| formula | symmetry | system | method | remark | E_vac − EF [eV] |
|---|---|---|---|---|---|
| Pt4S5Te3 | Pm | sheet, 2 layers | r²SCAN+D3(BJ) | doubtful | 4.52 |
| AlCoIrTi(110) slab | P4mm, no. 99 | slab thickness = 4.3 Å | SG4 | - | 4.62 |